DFT results

AlMe2Cl adsorbed on β-Si3N4(0001) with 6.0 Si-H and 6.0 NH per nm², coverage 0.67 per nm², intact by r2SCAN+rVV10 (remark: not checked against measurements) => adsorption energy relative to half a free dimethylaluminium chloride molecule, [AlMe2Cl]2 -0.42 eV
Ge(100) (2×1) reconstructed surface with every dimer atom capped by one H, reaction SnCl4 → SnCl3* + Cl*, 1.28 nm² cell by HSE06-D3(BJ)//r2SCAN+rVV10 (remark: r2SCAN+rVV10 missed its lab check on barriers; a lower path may exist) => transition-state energy relative to the adsorbed state 1.56 eV, apparent barrier (transition state vs. separated reactants) 0.92 eV
gas-phase oxidative addition Ru(chd)(CO)2 + CH4 → RuH(CH3)(chd)(CO)2, chd: 1,3-cyclohexadiene by PBE0-D3(BJ)//ωB97X-D3(BJ) (remark: the same calculation in ωB97M-V missed its lab check on activation energies) => ΔH‡(298 K) relative to separated reactants on the singlet surface 60.8 kJ/mol
reaction MoH2(EtCp)2(g) + 4 CH3CH(CH3)OH(g) → Mo(s) + 4 CH3C(CH3)O(g) + 7 C2H4(g) by CCSD(T) with measured sublimation enthalpies => reaction enthalpy at 298 K 4.59 eV
NiCl + HCl abstraction channel of the gas-phase H + NiCl2 reaction by r2SCAN-D4//ωB97X-D3(BJ) (remark: the same calculation in ωB97M-V missed its lab check on activation energies; the saddle lies below the separated products) => enthalpy of the doublet transition state relative to the separated reactants at 298 K -162.0 kJ/mol
SiMe2(NMe2)2 adsorbed on hydroxylated monoclinic HfO2(-111), with 2.3 terminal OH, 2.3 bridging OH and 2.3 H2O per nm², coverage 0.76 per nm², intact by ωB97M-V//r2SCAN+rVV10 (remark: not checked against measurements) => adsorption energy E_ads (negative = exothermic) -0.91 eV
TiNF on the mixed nitrogen/titanium-terminated TiN (100) surface by r2SCAN+rVV10//rev-vdW-DF2 (remark: the same calculation in rev-vdW-DF2 missed its lab check) => formation energy ΔEf with respect to solid titanium and gaseous HF, NH3 and H2 -1.82 eV
a-Al2O3 slab with 7.2 surface OH per nm², reaction [C2H3O2]* + Ru(EtCp)2 → EtCp* + [C2H3O2]Ru(EtCp)* (Ru(EtCp)2 = bis(ethylcyclopentadienyl)ruthenium) at a full inhibitor layer of acetic acid (bound by AcOH + OH* → C2H3O2* + H2O; 5.4 per nm²), less one molecule per cell,, 1.11 nm² cell by r2SCAN+rVV10 (remark: not checked against measurements; from a constrained structure, not a true saddle; one patch of a glass that a learned potential made; the reference layer relaxed to a lower form; the slab has a lower form) => apparent barrier (transition state vs. separated reactants) 3.46 eV, transition-state energy relative to the adsorbed state 4.32 eV
a-In–Ga–Zn–O with cation ratio In:Ga:Zn = 1:3:2, Ga atom (bonded to 4 O; 2.50 Å from the defect) at an O vacancy holding two H (charge +2; as one H on metal and a hydroxyl; the missing O was bonded to 2 In and 1 Ga; nearest metals Ga at 1.9 Å, In at 2.1 Å, In at 2.2 Å, Ga at 3.2 Å and Ga at 3.2 Å) by r²SCAN (remark: not checked against measurements; a learned potential made the glass; without the cell's charged background, about 0.2 eV higher per unit of positive charge; with the core hole its sign may differ) => Ga 1s binding energy shift without final-state effects, relative to the Ga average in the defect-free film 0.44 eV, initial-state Ga 1s core-level binding energy shift relative to the same atom in the defect-free structure 0.53 eV
Mo(NMe2)4 adsorbed on bare Co(0001), coverage 0.68 per nm², intact by r2SCAN+rVV10 => net QTAIM charge of the adsorbate 0.00 e, adsorption-induced work function change -1.53 eV, unsigned net spin moment of the adsorbate by Hirshfeld population analysis 0.29 Bohr magnetons
gas-phase reaction GaH2Et → GaH3 + C2H4 by transition-state theory on ωB97M(2)//PBE0-D3(BJ) (remark: not checked against measurements) => common logarithm of the unimolecular rate coefficient in the high-pressure limit (s⁻¹), 200 °C -3.2, common logarithm of the unimolecular rate coefficient in the high-pressure limit (s⁻¹), 300 °C -0.5, common logarithm of the unimolecular rate coefficient in the high-pressure limit (s⁻¹), 400 °C 1.5
thermal ALD of Ni2Si on Ni-terminated δ-Ni2Si(100) (axes b < a < c) from Ni(CO)4, then Si3H8, doses: 10 Pa for 2 s then 100 Pa for 10 s, with 5 s purges by a mean-field microkinetic model on optB88-vdW//rev-vdW-DF2 (worse than guessing on published processes) (remark: this model missed its lab check; growth from the precursor alone may be false; the model has no sink for the precursor's carbon, so any that stays limits growth; saturation is unsure, as dense layers rebuild the surface; unlimited, CVD-like growth from an endless supply of gas, off the film's composition, with solid C favoured) => net Ni loading per cycle at T = 400 °C 160000 atoms/nm², net Si loading per cycle at T = 400 °C 310000 atoms/nm²